With CHGNet 0.3.0 (machine-learned potential), we obtain for As4GaSc2Y (Pmmm, orthorhombic) (at a pressure of 5 GPa) a mean atomic volume of 20.7 A^3/atom. Calculations on Au8O3S (P-42m, tetragonal) with PET-OMat-S (machine-learned potential) yield a mean atomic volume of 19.6 A^3/atom. With MACE-MPA-0 (machine-learned potential), we obtain for K4NaCl5 (I4/m) (at 8 GPa) a mean atomic volume of 23.6 A^3/atom. With PBEsol, we obtain for Ba4Bi3NaO (I4/mcm, tetragonal) (+3% axial strain in the [001] direction) a mean atomic volume of 36.1 A^3/atom. Calculations on cubic perovskite CaCoO3 with PBEsol yield a mean atomic volume of 10.2 A^3/atom. Calculations on alpha-Al3Y (ε_biax = -2.4% in the (0001) plane) with PET-OMAD-S (machine-learned potential) yield a mean atomic volume of 18.5 A^3/atom. Calculations on GaInMgO4 (R3m, rhombohedral) (ε_biax = -1.5% in the (0001) plane) with PBEsol yield a mean atomic volume of 11.5 A^3/atom. Calculations on Co2Fe2Mn (Fmmm, orthorhombic) (ε_biax = +2.25% in the (001) plane) with PBEsol yield a mean atomic volume of 11.2 A^3/atom.